r2SCAN and r2SCAN+rVV10 gives Ba3SeF3 (R-3, #148) a total (electronic + ionic) dielectric constant of 11.6.

r2SCAN and r2SCAN+rVV10 gives CuAlCOCl4 (P-1) a total (electronic + ionic) dielectric constant of 4.2.

r2SCAN and r2SCAN+rVV10 predicts that Rb4CdCl6 (R-3c) has a total (electronic + ionic) dielectric constant of 5.5.

r2SCAN and r2SCAN+rVV10 gives SiTe2 (I-42d, #122) a total (electronic + ionic) dielectric constant of 10.0.